| Formula | Symmetry | Case | Method | Remark | Result |
|---|---|---|---|---|---|
| ordered Hf<sub>0.5</sub>Ti<sub>0.5</sub>SSe | Cm | isolated sheet, 2 monolayers | r2SCAN+rVV10 | - | ionization energy 5.90 eV |
| ordered Cd<sub>0.25</sub>Zn<sub>0.75</sub>Se<sub>0.125</sub>S<sub>0.625</sub>Te<sub>0.25</sub> | Cmm2 | - | PBE+D3(BJ) | doubtful | hole mass (harmonic mean over directions) 0.265 m_e |
| Mo<sub>2</sub>NbS<sub>6</sub> | Cm | isolated sheet, 1L | PBE+D3(BJ) | - | cleavage energy 0.61 J/m2 |
| ordered Sn<sub>0.5</sub>Ge<sub>0.5</sub>Se<sub>0.75</sub>Te<sub>0.25</sub> | Pm | isolated sheet, 2 monolayers | PBE0@PBE | doubtful | ionization energy 4.55 eV |
| Mo<sub>3</sub>NbS<sub>3</sub>Se<sub>5</sub> | Pm | - | PBE+D3(BJ) | - | volume 19.1 Å³/atom |
| Ge2BiSbTe4Se | Cm | - | GGA-PBEsol | - | volume 29.9 Å³/atom |
| HfCdAs<sub>2</sub>O<sub>8</sub> | I-4m2 | - | GGA-PBEsol | - | static dielectric constant 11.7 |
| CdZn4S4Se | Cm | neutral Zn vacancy (site 1 of 4), 30-atom cell | DFT-LDA | - | calculated widest gap near the Fermi level 1.207 eV; calculated gap between filled and empty levels 0.000 eV |
| D022 TiAl3 | I4/mmm | (100) surface, 9.5 Å film | GGA-PBEsol | - | surface energy 1.99 J/m2 |
| CsBC<sub>7</sub> | Amm2 | - | mBJ | - | calculated widest gap near the Fermi level 0.666 eV; calculated gap between filled and empty levels 0.666 eV |
| ordered Hf<sub>0.5</sub>Ti<sub>0.5</sub>MoSi<sub>2</sub> | Pmm2 | Ge at the Si position (next to 2 Hf, 3 Mo, 6 Si and 1 Ti), x_Ge = 12.5% | GGA-PBE | - | lattice constant a 3.047 Å; lattice constant b 7.908 Å; lattice constant c 5.267 Å; mean distance from the doped site to its 12 nearest neighbours 2.877 Å; change in volume per atom 0.888 % |
| BiSbSe<sub>2</sub>Te | R3m | - | r2SCAN+D4 | doubtful: it includes the strain energy of another functional's geometry | formation energy -0.26 eV/atom |